DFT results

Task: estimate the PBE result for the neutral point defect Va_Al in aluminum arsenide (AlAs) [I-4m2] (32-atom supercell at +1.5% equibiaxial strain parallel to (001), As-rich growth conditions).
Answer: formation energy 3.13 eV

Task: estimate the TPSS result for a neutral Sb vacancy (site 2 of 2) in GeSb2Te4 [R3m] (28-atom cell, from the pure elements) (remark: doubtful: it includes the strain energy of another functional's geometry).
Answer: formation energy 0.74 eV

Q: What does PBEsol give for a neutral Al interstitial in Al10Sb5PAs4 [P1] (40-atom cell, from the pure elements)?
A: The formation energy is 2.13 eV.

Task: estimate the PET-OMAD-S (machine-learned potential) result for a neutral C interstitial in TaNb3N4 [Pmm2] (32-atom cell, from the pure elements).
Answer: formation energy 4.83 eV

Q: What does LDA give for the neutral point defect Va_Te (next to 4 Cd) in ordered Mg0.2Cd0.8Se0.6Te0.4 [Cm] (pure-element reservoirs, 30-atom supercell)?
A: The formation energy is 2.30 eV.

Q: What does SevenNet-0 (machine-learned potential) give for the neutral point defect Va_N (site 4 of 4) in AlIn5N6 [R3] (pure-element reservoirs, 24-atom supercell)?
A: The formation energy is 1.12 eV.

Q: What does r²SCAN give for a neutral Pd vacancy in CaPd2P2 [I4/mmm] (25-atom cell, from the pure elements)?
A: The formation energy is 0.82 eV.

Q: What does PET-OMat-S (machine-learned potential) give for the neutral point defect Al_In (site 3 of 3) in ordered In0.75Al0.25N [R3m] (pure-element reservoirs, 32-atom supercell)?
A: The formation energy is -2.75 eV.